We ran rev-vdW-DF2//r2SCAN+rVV10 on tetrakis(dimethylamido)hafnium adsorbed on a full inhibitor layer of (dimethylamino)dimethyl(octyl)silane (bound by SiMe2(nOct)(NMe2) + H* → SiC10H23* + C2H7N; 2.8 per nm²) on OH-terminated amorphous SiO₂ (4.1 OH nm⁻²) (supercell area of 1.45 nm²) (remark: not checked against measurements; one patch of a glass that a learned potential made; the slab has a lower form) and found that its non-dissociative adsorption energy (negative if bound) is -0.88 eV.

When the reaction Cu(hfac)2 → C10HCuF12O4* + H* (by C-H scission; Cu(hfac)2 = bis(hexafluoroacetylacetonato)copper) on clean Ru(0001) (at a gas pressure of 10 Pa, in a 1.57 nm² simulation cell) is calculated with transition-state theory on rev-vdW-DF2//r2SCAN+rVV10 (remark: this method missed its lab check on sticking probabilities), the common logarithm of the rate coefficient for the reverse process (per second) at 250 °C is 0.8 and the lg of the reactive collision probability at the surface at 250 °C is 0.0.

We ran optB88-vdW//r2SCAN+rVV10 on the reaction Ru(cymene)(chd) → Ru(cymene)* + chd* (Ru(cymene)(chd) = (1,3-cyclohexadiene)(p-cymene)ruthenium) at a full inhibitor layer of aniline (bound by aniline → C6H6N* + ½ H2; 4.5 per nm²), less one molecule per cell, on bare TiN(100) slab (supercell area of 1.78 nm²) (remark: not checked against measurements; a structure isn't fully relaxed; from a constrained structure, not a true saddle; the inhibitors move aside, over an unknown barrier) and found that its energy of the transition state with respect to the separated reactants is 4.49 eV.

When the reaction O-[C4H12NSi]* + MoO2Cl2 → O-MoOCl2(O[C4H12NSi])* at a full inhibitor layer of bis(dimethylamino)dimethylsilane (bound by SiMe2(NMe2)2 + H* → SiC4H12N* + C2H7N; 1.7 per nm²) on OH-terminated amorphous HfO₂ (6.7 OH nm⁻²) (at a gas pressure of 10 Pa, in a 1.19 nm² simulation cell) is calculated with transition-state theory on rev-vdW-DF2//r2SCAN+rVV10 (remark: not checked against measurements; an unconfirmed saddle; one patch of a glass that a learned potential made; with estimated vibrations), the log10[k(400 °C)/s⁻¹] for the adsorbed precursor state reacting is -4.3.

We ran r2SCAN+rVV10 on the reaction Y(MeCp)3 → C18H20Y* + H* (by C-H scission; Y(MeCp)3 = tris(methylcyclopentadienyl)yttrium) at a full inhibitor layer of aniline (bound by aniline → C6H6N* + ½ H2; 2.7 per nm²) on clean W(110) (supercell area of 1.48 nm²) (remark: the inhibitors move aside, over an unknown barrier) and found that its QTAIM charge of the reacting C atom at the transition state is -0.18 e and its QTAIM charge of the reacting H atom at the transition state is -0.25 e.

We ran transition-state theory on optB88-vdW//r2SCAN+rVV10 on MoCl5 adsorbed on a full inhibitor layer of (dimethylamino)trimethylsilane (bound by SiMe3(NMe2) → SiC5H14N* + ½ H2; 1.9 per nm²), less one molecule per cell, on clean Cu(110) (at a gas pressure of 10 Pa, in a 1.08 nm² simulation cell) (remark: not checked against measurements; the inhibitors move aside, over an unknown barrier; with estimated vibrations) and found that its log10 θ_eq of the intact molecule at 400 °C, neglecting reactions is 0.0.